compound & symmetry & functional & average nearest-neighbor distance around Ni (CN = 14) [angstrom] \\
\hline
Ga3Ni3CoHf & I2_12_12_1 & r²SCAN & 2.720 \\